DFT results

* InGaZnO4 in the amorphous state, In atom (neighbours O at 2.05, 2.07, 2.25, 2.41 and 2.53 Å; nearest metal In at 3.34 Å; 1.97 Å from the defect) at an O vacancy (charge +1; the missing O was bonded to 2 In and 1 Ga; nearest metals In at 1.9 Å, In at 2.0 Å, Ga at 2.6 Å, Ga at 2.7 Å and In at 3.5 Å): r2SCAN meta-GGA (remark: a learned potential made the glass) local s spin magnetization inside the PAW sphere 0.056 electrons, p-projected spin density integrated over the atomic PAW sphere 0.051 electrons, d spin density integrated over the atom's PAW sphere 0.009 electrons